## Zn$_6$S$_5$Te (space group Cm, no. 8)
r2SCAN results
lowest zone-center optical phonon frequency (negative if imaginary): 48.89 cm⁻¹
mean high-frequency relative permittivity: 5.882
polarization-averaged long-wavelength refractive index: 2.425

## Ag4BC (space group P4/mmm)
PBEsol results
lowest zone-center optical phonon frequency (negative if imaginary): -35.04 cm⁻¹

## Cu-In compound Cu$_2$In (space group Cmcm, no. 63), pressure: 8 GPa
PET-MAD-S 1.6 (machine-learned potential) results
lowest zone-center optical phonon frequency (negative if imaginary): 90.78 cm⁻¹

## PtZrS$_3$Te (space group P3m1, no. 156)
r2SCAN+D3(BJ) results
lowest zone-center optical phonon frequency (negative if imaginary): 28.06 cm⁻¹